DFT results

With r2SCAN, we obtain for V12PdGa3 (space group Pmmm) a number of electrons in occupied 3d states per V atom of 4.0, a band center ε_3d − EF of occupied V states of -1.54 eV, a number of electrons in occupied 4d states per Pd atom of 9.0, a band center ε_4d − EF of occupied Pd states of -4.61 eV, a number of electrons in occupied 4s states per Ga atom of 1.2 and a band center ε_4s − EF of occupied Ga states of -7.33 eV. With r²SCAN+U, we obtain for V2NbO7 (space group No. 205) a number of electrons in occupied 4d states per Nb atom of 2.5, a band center ε_4d − EF of occupied Nb states of -6.13 eV, a number of electrons in occupied 3d states per V atom of 2.9, a band center ε_3d − EF of occupied V states of -5.65 eV, a number of electrons in occupied 2p states per O atom of 4.8 and a band center ε_2p − EF of occupied O states of -5.00 eV. Calculations on Ga2CuNi2 (space group No. 127) with r2SCAN yield a number of electrons in occupied 4p states per Ga atom of 2.5 and a band center ε_4p − EF of occupied Ga states of -4.19 eV. Calculations on C6H13N3O9S2 (space group No. 2) with r²SCAN+rVV10 yield a number of electrons in occupied 2p states per C atom of 2.6, a normalized first moment of the occupied C 2p projected density of states about the VBM of -5.10 eV, a number of electrons in occupied 1s states per H atom of 0.5, a normalized first moment of the occupied H 1s projected density of states about the VBM of -6.71 eV, a number of electrons in occupied 2p states per O atom of 4.8 and a normalized first moment of the occupied O 2p projected density of states about the VBM of -2.68 eV. Calculations on ordered CoAs0.5P0.5 (space group No. 11) with r2SCAN yield a number of electrons in occupied 3p states per P atom of 3.6 and a band center ε_3p − EF of occupied P states of -5.26 eV. With r²SCAN+rVV10, we obtain for AgSnTeSe4 (space group Imma) a number of electrons in occupied 4d states per Ag atom of 9.8, a band center ε_4d − EF of occupied Ag states of -4.36 eV, a number of electrons in occupied 5s states per Sn atom of 1.5, a band center ε_5s − EF of occupied Sn states of -7.38 eV, a number of electrons in occupied 5p states per Sn atom of 2.0 and a number of electrons in occupied 5s states per Te atom of 2.0. Calculations on RuScBa2O6 (space group No. 225) with r2SCAN yield a number of electrons in occupied 2p states per O atom of 5.1 and a normalized first moment of the occupied O 2p projected density of states about the VBM of -2.67 eV. With r2SCAN, we obtain for Mg3NF3 (space group No. 221) a number of electrons in occupied 2p states per N atom of 5.2, a normalized first moment of the occupied N 2p projected density of states about the VBM of -0.55 eV, a number of electrons in occupied 2p states per F atom of 5.8 and a normalized first moment of the occupied F 2p projected density of states about the VBM of -5.35 eV.